DFT results

1. O_S point defect in a free-standing Cairo-pentagonal PdS2 monolayer: r²SCAN+rVV10 (remark: not checked against measurements) neutral formation energy with elemental references O2 gas and α-sulfur -0.24 eV
2. freestanding 1T-HfSe2 monolayer with one F adatom: r²SCAN+rVV10 (remark: depends on the cell's size; not checked against measurements) E^f[D^0] with F2(g) as the reservoir -2.21 eV
3. substitutional point defect Sb_B in an unsupported h-BN monolayer: rev-vdW-DF2 (remark: depends on the cell's size; not checked against measurements) neutral formation energy referenced to solid Sb and α-B 4.55 eV
4. an adatom of I on free-standing monolayer 2H-WS2: r²SCAN+rVV10 (remark: not checked against measurements) energy of formation when neutral, from solid iodine 0.91 eV
5. Hf_Mo + H adatom pair in a suspended 2H-MoS2 monolayer: r²SCAN+rVV10 (remark: the same atoms are lower as another defect; a lower bound, as the guest's own compounds aren't counted; not checked against measurements) energy to form the neutral defect at the Mo-rich limit, taking Hf from its hcp phase and H from gaseous H2 -0.20 eV, energy to form the neutral defect at the S-rich limit, taking Hf from its hcp phase and H from gaseous H2 -2.98 eV
6. intralayer B interstitial in free-standing monolayer 2H-WSe2: hybrid DFT (HSE06) (remark: the same atoms are lower as another defect; not checked against measurements) neutral formation energy referenced to α-B 3.00 eV
7. intralayer H interstitial in free-standing monolayer 2H-MoSe2: hybrid DFT (HSE06) (remark: not checked against measurements) E^f[D^0] with H2(g) as the reservoir 1.29 eV
8. S_Se point defect in a free-standing Cairo-pentagonal PdSe2 monolayer: r²SCAN+rVV10 (remark: not checked against measurements) formation energy when neutral (from α-S and solid Se) -0.02 eV
9. Se_S in free-standing monolayer 1T-PtS2: hybrid DFT (HSE06) (remark: a hybrid suits the metal reservoir poorly; not checked against measurements) neutral formation energy referenced to solid Se and α-S -0.01 eV
10. Mo-substitutional Si in freestanding ML 2H-MoTe2: r²SCAN+rVV10 (remark: not checked against measurements) formation energy when neutral (from diamond-structure Si and bcc Mo) 2.92 eV
11. adatom of H on free-standing puckered monolayer SnSe: r²SCAN+rVV10 (remark: not checked against measurements) E^f[D^0] with H2(g) as the reservoir 1.17 eV
12. Al_Sn in free-standing monolayer 1T-SnS2: rev-vdW-DF2 (remark: a carrier spreads over the cell; its spin or shape changed in this method; a lower bound, as the guest's own compounds aren't counted; not checked against measurements) neutral defect formation energy (Sn-rich, Al from fcc Al) -0.36 eV, neutral defect formation energy (S-rich, Al from fcc Al) -1.47 eV
13. Zr_S in free-standing monolayer 1T-ZrS2: hybrid DFT (HSE06) (remark: depends on the cell's size; the same atoms are lower as another defect; not checked against measurements) formation energy when neutral (from hcp Zr and α-S) 4.27 eV, E^f(q = 0) at the Zr-rich limit 1.62 eV, E^f(q = 0) at the S-rich limit 9.56 eV
14. K adatom defect in free-standing monolayer InSe: hybrid DFT (HSE06) (remark: depends on the cell's size; not checked against measurements) neutral defect formation energy referenced to bcc K -0.85 eV
15. GaS (monolayer, free-standing), defect: V_Ga: hybrid DFT (HSE06) (remark: not checked against measurements) energy of formation when neutral, from solid gallium 3.58 eV, E^f(q = 0) at the Ga-rich limit 3.58 eV, E^f(q = 0) at the S-rich limit 2.03 eV
16. C on S's site in free-standing monolayer GeS (puckered): hybrid DFT (HSE06) (remark: a lower bound, as the guest's own compounds aren't counted; not checked against measurements) formation energy of the neutral defect under Ge-rich conditions, with C from graphite 3.65 eV, formation energy of the neutral defect under S-rich conditions, with C from graphite 4.09 eV